Calculated properties

* HfC (space group Fm-3m), In impurity, rich limits set by the pure elements or spontaneous vacancies, ignoring other compounds: PBEsol on r²SCAN geometries (remark: the same calculation in r2SCAN missed its lab check; this route is in doubt) equilibrium activation energy of diffusion by Hf vacancies, from its most stable site (Hf-rich) 11.67 eV, equilibrium activation energy of diffusion by Hf vacancies, from its most stable site (C-rich) 10.01 eV
* HfN (space group Fm-3m), Os impurity, rich limits set by the pure elements or spontaneous vacancies, ignoring other compounds: RPBE on r²SCAN geometries (remark: the same calculation in r2SCAN missed its lab check) equilibrium activation energy of diffusion by Hf vacancies, from its most stable site (Hf-rich) 3.14 eV, equilibrium activation energy of diffusion by N vacancies, from its most stable site (Hf-rich) 2.97 eV, equilibrium activation energy of diffusion by Hf vacancies, from its most stable site (N-rich) 2.37 eV, equilibrium activation energy of diffusion by N vacancies, from its most stable site (N-rich) 5.27 eV
* HfB2 (space group P6/mmm), dissolved Nb, rich limits set by the pure elements or spontaneous vacancies, ignoring other compounds: RPBE on r²SCAN geometries (remark: the same calculation in r2SCAN missed its lab check; may not be converged with the cell's size; this route is in doubt) equilibrium activation energy of diffusion by Hf vacancies, from its most stable site (Hf-rich) 10.82 eV, equilibrium activation energy of diffusion by Hf vacancies, from its most stable site (B-rich) 7.88 eV